DFT results

Task: estimate the r2SCAN meta-GGA result for a (20-21)-oriented surface of D019 Mn3Ge.
Answer: electron work function 4.21 eV

Q: What does r2SCAN meta-GGA give for a (10-10)-oriented surface of HfTiZnN (space group P63mc, hexagonal)?
A: The electron work function is 3.59 eV.

Q: What does r2SCAN meta-GGA give for a (112)-oriented surface of Rh2HfAl (space group I4/mmm, tetragonal)?
A: The electron work function is 4.36 eV.

Task: estimate the r2SCAN meta-GGA result for a (10-10)-oriented surface of MoGe2 (molybdenum digermanide) (space group P6222, hexagonal).
Answer: electron work function 4.38 eV

Task: estimate the r2SCAN meta-GGA result for the (30-32) surface of HoPdSn (space group P-62m).
Answer: electron work function 3.84 eV

Q: What does r2SCAN meta-GGA give for a (312)-oriented surface of ordered W0.8Mo0.2 (space group I4/m, tetragonal)?
A: The electron work function is 4.24 eV.

Q: What does r²SCAN+rVV10 give for a (101)-oriented surface of Nd2SiS (space group Cmcm, orthorhombic)?
A: The electron work function is 2.85 eV.

Q: What does r²SCAN+rVV10 give for a (112)-oriented surface of Y3Pd4Al7 (space group C2/m, monoclinic)?
A: The electron work function is 4.09 eV.

Task: estimate the r2SCAN meta-GGA result for a (210)-oriented surface of HfTaN (space group P4/nmm, tetragonal).
Answer: electron work function 3.48 eV

Task: estimate the r2SCAN meta-GGA result for the (110) surface of Cu3Ag4 (space group I4/mmm).
Answer: electron work function 4.31 eV

Task: estimate the r2SCAN meta-GGA result for a (131)-oriented surface of FeSiB (space group Cmcm, orthorhombic).
Answer: electron work function 4.58 eV

Task: estimate the r2SCAN meta-GGA result for a (130)-oriented surface of TcIr2 (space group Cmcm, orthorhombic).
Answer: electron work function 5.08 eV

Q: What does r²SCAN+rVV10 give for a (10-12)-oriented surface of TiBe2 (titanium diberyllide) (space group P6/mmm, hexagonal)?
A: The electron work function is 3.99 eV.

Task: estimate the r2SCAN meta-GGA result for a (110)-oriented surface of Hg27NS26 (space group F-43m, cubic).
Answer: electron work function 5.90 eV

Task: estimate the r2SCAN meta-GGA result for the (133) surface of MgNiIn (space group Fddd) (no spin).
Answer: electron work function 4.05 eV

Task: estimate the r2SCAN meta-GGA result for the (010) surface of La3Ni2Si3 (space group Cmcm) (no spin).
Answer: electron work function 3.01 eV

Q: What does r2SCAN meta-GGA give for a (0001)-oriented surface of Ti3Ga2C2 (space group P-3m1, trigonal)?
A: The electron work function is 4.48 eV.

Task: estimate the r2SCAN meta-GGA result for the (001) surface of ZrTiGe (space group P4/nmm).
Answer: electron work function 3.19 eV

Task: estimate the r²SCAN+rVV10 result for a (112)-oriented surface of Sc3RuC4 (space group Immm, orthorhombic).
Answer: electron work function 3.58 eV

Q: What does r2SCAN meta-GGA give for a (221)-oriented surface of Fe5Pt3 (space group Cmmm, orthorhombic)?
A: The electron work function is 4.81 eV.

Task: estimate the r2SCAN meta-GGA result for the (130) surface of Hf2Ni6Pt (space group C2/m) (no spin).
Answer: electron work function 4.45 eV

Task: estimate the r2SCAN meta-GGA result for a (10-2)-oriented surface of Zr6Co2N (space group P21/c, monoclinic) (spin-paired calculation).
Answer: electron work function 3.52 eV

Task: estimate the r2SCAN meta-GGA result for a (201)-oriented surface of perovskite calcium ruthenium trioxide.
Answer: electron work function 3.82 eV

Task: estimate the r2SCAN meta-GGA result for a (11-24)-oriented surface of SrAcIn (space group P63/mmc, hexagonal).
Answer: electron work function 2.83 eV

Task: estimate the r²SCAN+rVV10 result for a (110)-oriented surface of AuSn5Se4 (space group I4/mmm, tetragonal).
Answer: electron work function 4.02 eV

Task: estimate the DFT (PBEsol) result for a (111)-oriented surface of NaB6 (space group Pm-3m, cubic).
Answer: electron work function 5.22 eV

Task: estimate the r2SCAN meta-GGA result for a (0001)-oriented surface of LiBC (lithium borocarbide) (space group P-6m2, hexagonal).
Answer: electron work function 1.86 eV

Task: estimate the r2SCAN meta-GGA result for the (110) surface of Fe5Ni4 (space group I4/mmm).
Answer: electron work function 4.56 eV

Q: What does r2SCAN meta-GGA give for the (01-18) surface of η-Hf3N2 (space group R-3m)?
A: The electron work function is 2.75 eV.

Q: What does r2SCAN meta-GGA give for a (31-1)-oriented surface of Mo4N3 (space group C2/m, monoclinic)?
A: The electron work function is 3.56 eV.

Q: What does r²SCAN+rVV10 give for a (10-11)-oriented surface of ordered Hf0.25Ti0.75 (space group P6/mmm, hexagonal)?
A: The electron work function is 3.75 eV.

Task: estimate the DFT (PBEsol) result for a (0001)-oriented surface of CrSi2-type tantalum digermanide.
Answer: electron work function 4.43 eV